Calculated properties

## ScLuLa2O6 [P3m1], (11-20) surface, d_slab = 7.4 Å
SOGGA results
electron affinity: 1.22 eV

## MgBaH4 [Cmcm], (110) surface, d_slab = 11.8 Å
r²SCAN+SOC results
electron affinity: 0.80 eV

## Al2SSe2 [Imm2], (100) surface, d_slab = 11.4 Å
rMS-RPBEl results
electron affinity: 3.54 eV

## ZrS2 [P21/m], (100) surface, d_slab = 9.6 Å
HISS results
electron affinity: 4.63 eV

## HgCd2SSe2 [Cmc21], (010) surface, d_slab = 11.0 Å
sX-LDA results
electron affinity: 4.81 eV

## TiInF5 [Imm2], (010) surface, d_slab = 8.9 Å
HSE12 results
electron affinity: 4.53 eV

## CaSr4S5 [I4/mmm], (100) surface, d_slab = 6.3 Å
HISS results
electron affinity: 2.08 eV

## Ca2RhF8 [C2/m], (001) surface, 8.5 Å film
HSE06 results
electron affinity: 5.53 eV

## Nb3TeI7 [P3m1], 2D form, layer number N = 1
HSE06+D3(BJ) results
remark: doubtful
electron affinity: 3.84 eV

## HgTeSe2, 2D form
HSE06 results
electron affinity: 3.71 eV

## AlGaBAs3 [Imm2], (100) surface, d_slab = 9.4 Å
HISS results
electron affinity: 4.50 eV

## FeSbSe [P21/c], (010) surface, d_slab = 12.1 Å
v2-sregTM results
electron affinity: 4.60 eV

## CaSn2Te3 [P-3m1], (11-20) surface, 6.7 Å film
LDA results
electron affinity: 4.35 eV

## Cs5CuSb2 [R-3m], (11-20) surface, 15.9 Å film
PBEsol results
electron affinity: 1.80 eV

## BeLiAs [P63mc], (11-20) surface, d_slab = 3.8 Å
PBEsol results
electron affinity: 2.86 eV

## Sb2SSeTe, 2D form
LDA results
electron affinity: 4.91 eV

## ScOI, S-for-O substitution (site 2 of 2) in a sheet, on 1 of 8 sublattice sites
r²SCAN+D3(BJ)-ATM results
remark: doubtful
electron affinity: 3.85 eV

## RhLiRbF6 [P312], (11-20) surface, d_slab = 5.3 Å
HSE06 results
electron affinity: 6.47 eV

## RhAlCl6, Ni substituting for Rh in a sheet, 1 in 4
HSEsol results
electron affinity: 7.71 eV

## In2AlNAs2 [P3m1], (11-20) surface, 5.9 Å film
HSE06 results
electron affinity: 4.31 eV

## B2S2O9, neutral missing O atom (site 5 of 5) in a sheet, 52 atoms/cell
vdW-DF3-opt2 results
remark: doubtful
electron affinity: 2.96 eV

## Sn5S6 [C2/m], (110) surface, d_slab = 11.8 Å
SOGGA results
remark: doubtful: the cells may differ in a second way, such as a distortion that only some of them made, so their differences needn't come from the stated change
electron affinity: 4.26 eV

## MgZnTe2 [Pna21], (010) surface, 8.9 Å film
r²SCAN+D3(BJ)+SOC results
electron affinity: 2.98 eV

## TeSe2, Po-for-Te substitution in a sheet, on 1 of 12 sublattice sites
HSEsol results
remark: doubtful: the cells may differ in a second way, such as a distortion that only some of them made, so their differences needn't come from the stated change
electron affinity: 3.85 eV

## wolframite-type FeVO4 [P2/c], (001) surface, 9.5 Å film
HSE06 results
remark: not the ground state
electron affinity: 5.23 eV

## Li2CaAg2P2 [R-3m], (10-11) surface, 10.9 Å film
r²SCAN+D4+SOC results
electron affinity: 3.07 eV

## InSe2, sheet
HSEsol results
electron affinity: 4.83 eV

## HfNH [F-43m], (110) surface, 7.0 Å film
HSE06 results
electron affinity: 2.14 eV

## CuBaSb [P63/mmc], (11-20) surface, d_slab = 9.1 Å
r²SCAN+D3(BJ) results
electron affinity: 2.46 eV

## InGaAsSb [P2221], (110) surface, 8.6 Å film
HSE06 results
electron affinity: 3.61 eV

## Cu2SrSiS4 [I-42m], (100) surface, d_slab = 6.1 Å
PBEsol results
electron affinity: 3.43 eV

## Al2PAs [Pca21], (100) surface, d_slab = 13.6 Å
PBEsol results
electron affinity: 4.31 eV